Calculated properties

HSE06 hybrid DFT run on oxygen vacancy in amorphous In–Ga–Zn–O (In:Ga:Zn = 4:1:1), 174-atom sample no. 4 (remark: a learned potential made the glass; not checked against measurements; the RPA puts such levels lower in energy; corrected for the glass's own relaxation) finished: (+2/0) charge transition level below the conduction band minimum, between the most stable site of each charge state = -0.77 eV